Calculated properties

At the HSE06 level, the O self-interstitial (O_i) in quartz (SiO2) (#154) (defect charge +1, electron spin 1/2, point symmetry ~C1) shows a combined contribution of all oxygen atoms to the net spin magnetisation of 1.00 electrons and a combined contribution of all silicon atoms to the net spin magnetisation of -0.01 electrons.